{"formula": "gas-phase electron–WF3 collision process yielding the WF2⁺ fragment ion, a neutral F atom and 2 free electrons", "xc": "PBE0-D3(BJ)//ωB97X-D3(BJ)", "remark": "not checked against measurements; a ground state's spin is unsure", "thermochemical threshold energy at 0 K [eV]": 13.78}